1. Cr2OCl2 [C2/c]: r2SCAN+U fit to orders magnon bandwidth by the fit to orders 51 meV, Curie-Weiss temperature by the fit to orders -291 K, magnon speed by the fit to orders 11.0 km/s, mean-field Néel temperature by the fit to orders 412 K